HSE06-D3(BJ) on r2SCAN+rVV10 geometries predicts that a single Cl atom on freestanding graphene with a pore formed by removing one C₆ ring and replacing the 6 edge atoms with N (remark: r2SCAN+rVV10 missed the one such barrier measured; partly strain, at r2SCAN+rVV10's lattice constant) has a transition-state energy for passing through, relative to an adatom on the pristine sheet of 0.83 eV.
HSE06 predicts that V_O with added S near the a-Al$_{2}$O$_{3}$/a-InGa$_{3}$Zn$_{2}$O$_{8}$ interface (0.7 Å into the a-Al$_{2}$O$_{3}$ from interface 1) (remark: one site in one model; the passivant doesn't stay bonded at the defect) has a net spin moment, q = +6 of 0.00 Bohr magnetons, a shortest bond length of the S atom, to O, charge state +6 of 1.496 Å and an IAO charge of the S atom, charge state +6 of 1.70 e.
transition-state theory on RPBE predicts that a single Mo adatom at a type-A step edge (square microfacet) of Zn(0001) (remark: the same calculation in r2SCAN+rVV10 missed its lab check on barriers; the adatom is metastable, as it's lower once it enters or rearranges the surface; the adatom is partly embedded, or the surface buckles under it; probably depends on the cell's size; functionals disagree on its spin; the prefactor is assumed, and may be tenfold off) has a hop frequency per pathway along the bottom of the step at 25 °C of 0.012 s⁻¹, a hop frequency per pathway along the bottom of the step at 100 °C of 13 s⁻¹, a hop frequency per pathway along the bottom of the step at 250 °C of 44000 s⁻¹ and a hop frequency per pathway along the bottom of the step at 400 °C of 4.2e+06 s⁻¹.
PBEsol gives cobalt metal (Co) (P6$_{3}$/mmc) (uniaxial deformation normal to the (11$\bar{2}$0) planes, Poisson effect suppressed) an elastic strain energy per atom under a tensile strain of 1.2% of 1.9 meV per atom, an elastic strain energy per atom under a tensile strain of 3% of 11.1 meV per atom, an elastic strain energy per atom under a tensile strain of 6% of 39.9 meV per atom and an elastic strain energy per atom under a tensile strain of 9% of 80.9 meV per atom.
PBEsol predicts that wolfram (W) (Pm$\bar{3}$n) (A15-type, [111] tensile loading, transverse and shear stresses relaxed) (remark: not checked against measurements; the structure may change to another form before the highest stress; the functionals may not fail in the same way) has a critical engineering strain ε$_{c}$ at peak tensile stress of 35 %.
rev-vdW-DF2 gives the reaction Cu(hfac)2* → Cu(hfac)* + hfac* on Al/Cu-terminated η2-CuAl(001) (axes b < c < a) (hfac: hexafluoroacetylacetonate) (remark: this method puts whole depositions too far uphill) a reaction energy for separately adsorbed reactants and products of -1.48 eV.
DD-r2SCAN predicts that an arsenic-for-aluminum substitution in alpha-aluminum(III) oxide (R$\bar{3}$c) (total magnetization (μB): 0 for q = 0, 1 for q = -1) has a (1-/0) thermodynamic transition level above the valence band edge of 6.90 eV and a (1-/0) thermodynamic transition level below the conduction band edge of 3.25 eV.
r2SCAN+rVV10 on rev-vdW-DF2 geometries predicts that an ordered monolayer of the phosphonic acid C6H7O3P (R-PO(OH)2 → RPO3H* + H*, R = phenyl, H* on a surface anion) on bare tetragonal SrTiO3(001), TiO2-ended (4.95 molecules per nm², 3 per cell) (remark: not checked against measurements; not every molecule is bonded to the surface; protons moved, so the layer isn't quite the equation's product) has a per-molecule reaction energy ΔE$_{r}$ (from the uncoated surface and gaseous reactant, ΔE$_{r}$ < 0 favorable) of -2.96 eV.
r2SCAN gives a Zn atom (bonded to 4 O; 3.34 Å from the defect) at interstitial H (charge -1; as H on metal; nearest metals Zn at 1.7 Å, In at 1.9 Å, Zn at 2.2 Å, Zn at 3.3 Å and In at 3.5 Å) in amorphous In-Ga-Zn oxide (In:Ga:Zn = 5:1:6) (remark: not checked against measurements; a learned potential made the glass; usually not the lowest form at this charge; without the cell's charged background, about 0.2 eV higher per unit of positive charge; with the core hole its sign may differ) a Zn 1s binding energy shift in the initial-state approximation, relative to the Zn mean in the pristine film of -0.17 eV and an initial-state chemical shift of the Zn 1s XPS binding energy from the same atom's defect-free value of -0.13 eV.
r2SCAN gives an extra Ag atom in porous organosilicate glass (SiCOH) with two methyl groups to three Si (charge +1, Fermi level at mid-gap, mean over cells' lowest sites) (remark: not checked against measurements; the glass is a bond-switching model) a heat of solution relative to bulk Ag of 2.16 eV and a solution energy relative to an isolated Ag atom of -0.72 eV.
r2SCAN + harmonic transition-state theory gives an O vacancy near the interfaces of HfO$_{2}$ over SiO$_{2}$ on Si(110) (0.5 Å into the amorphous SiO2 from interface 1, the upper (110) face of Si against SiO2, total charge 0, reaction: Si-Si + H2O → Si-OH + H-Si) (remark: one path at one site in one model; more than one step, with one saddle converged; only H's modes are counted; no tunnelling; not checked against measurements) a ratio of forward rate constants for H and D, k$_{f}$(H)/k$_{f}$(D), at 125 °C of 5.4, a ratio of forward rate constants for H and D, k$_{f}$(H)/k$_{f}$(D), at 400 °C of 2.8, a factor by which the reverse reaction is faster with hydrogen than with deuterium at 125 °C of 2.3 and a factor by which the reverse reaction is faster with hydrogen than with deuterium at 400 °C of 1.8.
harmonic transition-state theory on optB88-vdW//rev-vdW-DF2 gives the reaction NH3* + F* → NH2* + HF* on Al/Cu-terminated θ-CuAl2(101) (remark: the same calculation in rev-vdW-DF2 missed its lab check on barriers; a lower minimum lies just before the saddle) a log10(k$_{f}$/s⁻¹) at 200 °C, per site at unit coverages of -1.3, a log10(k$_{f}$/s⁻¹) at 300 °C, per site at unit coverages of 1.1 and a log10(k$_{f}$/s⁻¹) at 400 °C, per site at unit coverages of 2.8.
PBEsol on HSE06 geometries gives the complex formed by a manganese-for-gallium substitution and an arsenic-for-nitrogen substitution in wurtzite gallium mononitride (P6$_{3}$mc) (charge 0, spin 2, about C3v symmetry, nucleus: Ga with 4 N at 1.94 to 2.01 Å, 4.55 Å from the atom with the most spin) (remark: the isotropic part lacks core polarization) an isotropic hyperfine parameter a(⁶⁹Ga) of 3.67 MHz and a ⁶⁹Ga anisotropic hyperfine parameter b (A∥ = a + 2b) of 0.22 MHz.
r2SCAN predicts that the complex formed by an oxygen interstitial and a tin-for-indium substitution in cubic diindium trioxide (lowest-energy configuration for each charge state) (remark: the pair may not be bound; the supercell may bias an open shell's anisotropy; not checked against measurements) has a lowest eigenvalue of the elastic dipole tensor in charge state +2, with the Fermi level at the VBM (positive for lattice expansion) of 5.1 eV, a middle of the three eigenvalues of the elastic dipole P, charge state q = +2, Fermi level pinned at the VBM, P > 0 for expansion of 9.0 eV and a maximum eigenvalue of the elastic dipole tensor P$_{ij}$ for q = +2 and E$_{F}$ = E$_{VBM}$ (positive = expansive) of 14.2 eV.
PBEsol on r2SCAN+rVV10 geometries gives the short-circuited Mo(110)/Pca2_1-Hf$_{0.5}$Zr$_{0.5}$O$_{2}$(001)/Mo(110) heterostructure (8 cation planes thick, ordered alloy, bcc Mo strained to fit the film, single domain, polarization counted from cubic fluorite, with In in place of all the outermost cations and 1/2 O removed for each outermost cation at its top interface, polarized toward the top interface) (remark: not checked against measurements; an interface reacted) an out-of-plane electric field in the film (negative when opposite to the polarization) of 3.2 MV/cm.
r2SCAN + one-dimensional multiphonon theory with HSE06 coupling gives the complex formed by hydrogen at an interstitial site and the oxygen vacancy in m-hafnium(IV) oxide (4-fold Hf-coordinated O site, mean distance 2.20 Å, total magnetic moment 0 μB for q = -1 and 1 μB for q = -2) (remark: from an extrapolated curve; such values missed their lab check badly, and real capture can be far faster) a direct multiphonon electron capture cross-section at 300 K, charge state -1 of 9.2e-19 cm².